{"compound": "the gas-phase ion-pair formation e⁻ + YOF → YF⁺ + O⁻ + e⁻", "method": "B2GP-PLYP-D3(BJ)//ωB97X-D3(BJ)", "remark": "not checked against measurements", "thermochemical threshold energy at 0 K [eV]": 11.35}
{"compound": "the gas-phase ion-pair formation e⁻ + IrHF3 → IrHF2⁺ + F⁻ + e⁻", "method": "r2SCAN-D4//ωB97X-D3(BJ)", "remark": "not checked against measurements", "thermochemical threshold energy at 0 K [eV]": 9.94}
{"compound": "Br⁻ + Mg channel in DEA to gaseous MgBr", "method": "ωB97M-V//ωB97X-D3(BJ)", "remark": "not checked against measurements", "thermochemical threshold energy at 0 K [eV]": -0.84}
{"compound": "gas-phase dissociative electron attachment e⁻ + ReO3Me → ReO2Me + O⁻", "method": "PBE0-D3(BJ)//ωB97X-D3(BJ)", "remark": "not checked against measurements", "thermochemical threshold energy at 0 K [eV]": 5.17}